DFT results

Ru2Al3 (space group No. 139), vacancy-mediated W diffusion, on the Al sublattice, in a pair with one Al vacancy by optB86b-vdW on r2SCAN geometries (remark: not checked against measurements; activation energies built on it missed their lab check) => migration barrier within the (001) plane 1.51 eV, upper limit on the migration energy for diffusion in all three dimensions 3.71 eV, peak energy of the highest impurity–vacancy exchange step, measured from the most strongly bound impurity–vacancy pair 1.51 eV
β-Si3N4(0001) (NH2: 6.0/nm², NH: 6.0/nm²), reaction N-SiH2(NHtBu)* + H → N-SiH2* + tBuNH2 (ligand's removal by a hydrogen atom; following N-H* + SiH2(NHtBu)2 → N-SiH2(NHtBu)* + tBuNH2; the grafted Si is bonded to one NH of the surface), simulation box cross-sectional area: 1.50 nm2 by r2SCAN+rVV10 (remark: the saddle covers only part of the step) => Δμz per cell at the TS relative to the surface before reaction (z along the outward normal) -0.58 e Å
InGaZnO4 (amorphous, low density, 5.53 g/cm³), metal atom (of those within 4 Å) whose 1s level changes most at an O vacancy (charge +2) by r2SCAN ΔSCF (remark: not checked against measurements; a learned potential made the glass; without the cell's charged background, about 0.2 eV higher per unit of positive charge; some sites include a lasting rearrangement of the glass) => average Zn 2p chemical shift for zinc bonded to 4 O (3 sites, relative to the mean zinc binding energy in the defect-free film) 0.33 eV
GaN (space group No. 186), gallium recoil atom, wurtzite lattice, 4 N nearest neighbours, simulation cell of 192 atoms at 0 K, initial velocity at roughly 3° to [0001] and 3° to the direction towards a bonded neighbour, along a line passing 0.1 Å from the N atom 1.9 Å in front, a single 42.8 eV recoil event by PBEsol on r2SCAN geometries (remark: not checked against measurements) => highest potential energy of any trajectory frame, referenced to the ideal crystal 30.86 eV
amorphous Ga-Zn oxide (Ga:Zn = 2:1), H atom (of a hydroxyl; nearest O at 0.963 and 2.61 Å; its O has Ga at 1.89 Å (which has 5 O)) at interstitial H (charge -1; as a hydroxyl; nearest metals Ga at 2.4 Å, Zn at 2.7 Å, Ga at 2.8 Å, Ga at 3.0 Å and Ga at 3.0 Å) by HSE06 on r2SCAN geometries (remark: such values missed their lab check, which had only other elements; a learned potential made the glass; metals trap two of the electrons) => ²H quadrupolar coupling constant (C_Q) 0.314 MHz, EFG asymmetry parameter η 0.05
unsupported (10-10) slab of corundum-type α-Ga2O3 (space group R-3c) containing 13 cation layers, Miller indices referred to a 5.0 × 5.0 × 13.4 Å cell, clean surface by r2SCAN+rVV10 (remark: not checked against measurements) => distance between cation planes 1 and 2, counting inward from the surface (average of top and bottom faces) 1.034 Å, distance between cation planes 2 and 3, counting inward from the surface (average of top and bottom faces) 1.665 Å, distance between cation planes 3 and 4, counting inward from the surface (average of top and bottom faces) 1.353 Å, distance between cation planes 4 and 5, counting inward from the surface (average of top and bottom faces) 1.479 Å, distance between cation planes 5 and 6, counting inward from the surface (average of top and bottom faces) 1.418 Å, distance between cation planes 6 and 7, counting inward from the surface (average of top and bottom faces) 1.446 Å
C2H4* dissociating to CH2CH* + H* on Al/Cu-terminated θ-CuAl2(101) by rev-vdW-DF2 (remark: not checked against measurements) => ΔE of reaction with adsorbates at infinite separation -0.04 eV
ordered Ga0.875Al0.125As (space group No. 216), interstitial Pd (Pd_i), ordered compound, μi set to the pure elements by HSE06 hybrid DFT (remark: a lower state may be missing; a hybrid suits this metal reservoir poorly; not checked against measurements) => midgap formation energy 0.82 eV, q minimizing the formation energy E_f(q) at EF = Eg/2 above the VBM 0.00 e, formation energy (charge 0, Fermi level at VBM) 0.82 eV
Si dangling bond (backed by two Si and one O) with added O near the interface of HfSiO4 on Si(001), d = 0.6 Å into Si, interface 2: lower Si(001)/HfSiO4 by HISS (remark: one site in one model; a nearby site is lower; a lower state of another sort isn't counted; the site was built around H, so may be tight; a lower structure may be missing; the passivant also bonds to other atoms; includes a wider rearrangement of the stack; not checked against measurements) => detachment energy of oxygen as a free atom, with the charge state staying at -1 8.51 eV
bare p(2×2)-reconstructed Si0.5Ge0.5(100) surface with buckled dimers, one impact of a neutral 15 eV Ar atom, incident along the normal, aimed at a point 0.1 Å from the highest Si atom, on a line that passes 0.10 Å from Si 0.9 Å below the top and 1.97 Å from Ge 3.1 Å below the top, slab at 0 K, at the moment of the greatest force on the projectile by r2SCAN+rVV10 on r2SCAN geometries (remark: not checked against measurements; one trajectory, not a mean) => P.E. w.r.t. the resting slab and a non-interacting projectile 7.86 eV
the gas-phase protolysis SiH2I2 + HN(CH3)2 → SiHI2N(CH3)2 + H2 by PW6B95-D3(BJ)//ωB97X-D3(BJ) => H(products) − H(reactants) at 298 K -62.6 kJ mol⁻¹
[TeO(C3H2O4)(OH)4]2- (solvent: water), octahedral, singlet, ligand bound by 1 carboxyl O; ligand, in any protonation state: malonate by B3LYP-D4/C-PCM with 12 explicit outer waters => average Te–O(carboxyl) bond length 2.120 Å, mean Te–O(oxido) bond length 1.869 Å, mean Te–OH bond distance 1.977 Å, total number of HBs donated to the outer solvating waters 2, total number of HBs accepted from the outer solvating waters 10
Al2O3 on indium-terminated (001) InP, In atom (bonded to 1 O at 2.07 Å and 2 P at 2.46 to 2.55 Å; 0.0 Å from the defect's centre; 0.9 Å into the InP from the interface) at an In dangling bond (backed by two P and one O) (charge +1; 0.9 Å into the InP from the interface) in a stack by r2SCAN ΔSCF on HSE06 geometries (remark: atoms' shifts narrowly missed their lab check; one small model of the interface; includes a wider rearrangement of the stack) => defect-induced shift in the In 3d binding energy of the same atom 0.90 eV
4H-SiC (space group No. 186), Ti–Ga complex (Ti_Si–Ga_Si), 4H polytype, charge 0, spin 1/2, on the hexagonal site of Si and the quasi-cubic site of Si, about Cs symmetry, nucleus: Ga with 4 C at 1.98 to 2.05 Å, part of the defect, 2.02 Å from the atom with the most spin by PBEsol on HSE06 geometries (remark: probably depends on the cell's size) => CQ(⁶⁹Ga) 14.9 MHz, net unpaired spin inside the atomic Voronoi polyhedron 0.022 electrons
amorphous In-Ga-Zn oxide (In:Ga:Zn = 5:1:6), O atom (bonded to 1 Ga and 3 Zn at 1.90 to 2.04 Å), defect-free, quenched sample 5 by LAK on r2SCAN geometries (remark: such values missed their lab check; a learned potential made the glass) => oxygen-17 quadrupolar coupling C_Q -2.35 MHz
unmodified aluminum (111), ordered monolayer of the alcohol C8H18O (R-OH → RO* + ½ H2, R = octyl), molecular coverage 4.84 nm⁻², 1 per periodic cell by BEEF-vdW on rev-vdW-DF2 geometries (remark: this kind of calculation missed its lab check; such changes were mostly too negative; a thicker slab binds a little more weakly) => overlayer-induced change in work function ΔW -2.22 eV
Rh(111) (clean), band of the Ti-Cl stretch of Cl bonded to Ti (one mode per cell) at the reacting site before the step TiCl3* → TiCl2* + Cl* (earlier: TiCl4 dissociates at its bond to Cl), computational cell 1.0 nm² in area by r2SCAN+rVV10 => average length of the stretching bonds 2.213 Å, Cartesian harmonic force constant k coupling the two atoms along their bond 12.5 eV/Å²
Bi segregated to the coincidence interface between Cu(001) and TiN(001), solute on an Cu site 1.3 Å from the interface, one per 0.83 nm², 13:9 cell match, 33.7° rotation, TiN strain 1.5% and 1.5% by r2SCAN meta-GGA (remark: not checked against measurements; an idealized interface, with no sites tried inside the TiN) => solute binding energy relative to a substitutional site in bulk Cu, negative if bound -1.09 eV
InP(110) (clean surface), I atom (in H2ISi; bonded to Si, and to In of the surface) of reacted SiH2I2 (split into H2ISi (on In and P) and I (on In)), coverage = 0.68/nm2 by r2SCAN ΔSCF on r2SCAN+rVV10 geometries (remark: not checked against measurements; other products may be lower) => I 3d5/2 XPS chemical shift referenced to the I atom bonded to Si in the free SiH2I2 molecule -1.15 eV, initial-state contribution to the I 3d5/2 core-level shift relative to I bonded to Si in gas-phase SiH2I2 0.72 eV, final-state contribution to the I 3d5/2 core-level shift relative to I bonded to Si in gas-phase SiH2I2 -1.87 eV
substitutional N on an O site near the amorphous Al2O3/amorphous InGaZnO4 interface, 2.6 Å into the amorphous Al2O3 from interface 2, at a site bonded to 2 Al, Fermi level at the VBM of amorphous InGaZnO4, against N2 molecules and O2 molecules by HSE06 hybrid DFT (remark: one site in one model; not checked against measurements) => ΔEf, charge state 0 5.23 eV, ΔEf, charge state -1 7.89 eV
Ti2AlN (space group No. 194), interstitial O (O_i) diffusion, fastest direction, in the (001) plane, at 1 bar O2, assuming a dilute solution and no compound formation by r2SCAN + harmonic transition-state theory (remark: not checked against measurements; one saddle of the network is mostly a move of host atoms, with an assumed prefactor; beyond the dilute limit, so only a formal value) => log₁₀ of the permeability Φ (atoms m⁻¹ s⁻¹) at 100 °C 45.8, log₁₀ of the permeability Φ (atoms m⁻¹ s⁻¹) at 400 °C 33.3, log₁₀ of the permeability Φ (atoms m⁻¹ s⁻¹) at 800 °C 27.6
α-Al2O3, O–Ga complex (O_i–Ga_Al), global-minimum configuration found for each charge state by DD-r2SCAN (remark: not checked against measurements) => E(0/2−) - E_VBM 5.28 eV, shift per unit pressure of the (0/-2) defect level measured from the valence band edge, ET − EV 10 meV/GPa, ∂(E_CBM − ε(0/-2))/∂P 40 meV/GPa
ordered Hf0.5Zr0.5O2 (space group No. 4), Sr atom occupying a Hf lattice site (Sr_Hf), ordered alloy by HSE06 hybrid DFT => shortest Sr–O bond length, q = 0 2.32 Å, Sr dopant offset from the lattice site at q = 0 0.25 Å, shortest Sr–O bond length, q = -2 2.25 Å, Sr dopant offset from the lattice site at q = -2 0.11 Å
ZrSSe/PtSe2 heterobilayer, ZrSSe top layer (Se-Zr-S from below) offset by 1/6 of the cell's long diagonal from AbC CbA stacking, commensurate cell strained to a common lattice, A/B/C lettering from the lowest plane up, upper case for anions, AbC AcB at a shift of 1/3 by r2SCAN+rVV10 (remark: not checked against measurements) => energy referenced to the AbC AcB stacking order 43.64 meV per unit cell, distance from the top atomic plane of the lower layer to the bottom atomic plane of the upper layer 3.488 Å, potential step ΔV (upper minus lower vacuum) -23.7 mV
α-AlF3(01-12) at the hexacoordinated surface site, ligand transfer F* + AlCl(CH3)2 → Cl* + AlF(CH3)2, which hands Cl to a top Al atom (originally bonded to 6 F; already with 2 Cl in place of as many F), periodic surface cell, 1.92 nm² in area by rev-vdW-DF2//r2SCAN+rVV10 (remark: not checked against measurements) => adsorption energy before reaction (negative if bound) -1.96 eV
bare (100)-oriented MgO surface, ordered monolayer of the carboxylic acid C13H26O2 (R-COOH → RCOO* + H*, R = dodecyl, H* on a surface anion), molecular coverage 3.25 nm⁻², 2 per periodic cell by rev-vdW-DF2 (remark: this kind of calculation missed its lab check; such tilts were far too large) => mean θ_tilt (tail axis to surface normal) 55.5 °
OsSi (space group No. 221), free-standing (110) slab, 2.29 nm thick,, 11 atomic layers thick, [1-10] transport direction, T = 300 K by PBEsol on rescaled r2SCAN geometries (remark: not checked against measurements) => ballistic conductance per unit width 12.9 G₀/nm, area-normalized ballistic conductance 0.439 ×10¹⁵ S/m², ballistic conductance per unit area relative to bulk 0.933, CRTA conductivity divided by the bulk value at identical τ 0.573
amorphous In-Ga-Zn oxide (In:Ga:Zn = 10:1:1), O atom (bonded to 4 In; 3.85 Å from the defect) at an O vacancy holding one H (charge -1; as H on metal; the missing O was bonded to 4 In; nearest metals In at 1.7 Å, In at 1.9 Å, In at 2.6 Å, In at 2.6 Å and In at 4.0 Å) by r2SCAN meta-GGA (remark: such values missed their lab check; a learned potential made the glass; it may ionize in a larger cell; metals trap two of the electrons, and in HSE06 such forms are almost never as stable as charge +1) => oxygen-17 quadrupolar coupling C_Q 1.71 MHz, EFG asymmetry parameter η 0.56
monoclinic ZrO2 (space group No. 14), Tc atom occupying a Zr lattice site (Tc_Zr), net magnetization 3 μB (q = 0), 2 μB (q = -1) by HSE06 hybrid DFT => ΔQ in the one-dimensional configuration coordinate diagram (0/-1) 1.26 amu^½ Å, largest shift in atomic position between the relaxed 0 and -1 charge states 0.13 Å
amorphous In-Zn-O with In:Zn = 2:1, O atom (bonded to 4 In; 2.99 Å from the defect) at an O vacancy (charge +2; the missing O was bonded to 4 In and 1 Zn; nearest metals Zn at 2.3 Å, In at 2.4 Å, In at 2.4 Å, In at 2.5 Å and In at 2.8 Å) by r2SCAN meta-GGA (remark: not checked against measurements; a learned potential made the glass; includes a lasting rearrangement of the glass; without the cell's charged background, about 0.2 eV higher per unit of positive charge; with the core hole its sign may differ) => initial-state O 1s binding energy relative to the average for oxygen in the defect-free film 0.51 eV, O 1s binding energy shift without final-state effects, relative to the same atom in the absence of the defect 0.08 eV
planar-constrained hexagonal h-ZnO with 8.33% of the cations replaced by Be, +3% biaxial strain relative to the wurtzite phase's (0001) plane, one Zn44Be4O48 SQS cell by r2SCAN+rVV10 => effective coordination number around Zn 3.7, mean interatomic distance from Zn to its bonded neighbors 1.957 Å, effective coordination number around Be 3.0, mean interatomic distance from Be to its bonded neighbors 1.591 Å, effective coordination number around O 3.2, mean interatomic distance from O to its bonded neighbors 1.881 Å
monoclinic HfO2 (space group P21/c), Al on Hf's site next to Ti on Hf's site, charge -1, atom: Ti with 7 O at 1.89 to 2.32 Å, part of the defect by HSE06 ΔSCF on r2SCAN geometries (remark: such values missed their lab check, which had only other elements) => ΔEB(Ti 2p) relative to Ti_Hf (q = 0) -0.31 eV